When trigonal HfNbS3Te (P3m1) (+0.75% uniaxial strain along [1-100]) is calculated with r2SCAN+rVV10 (remark: doubtful), the N(E) within ~0.2 eV of E_F is 0.502 states/eV per atom.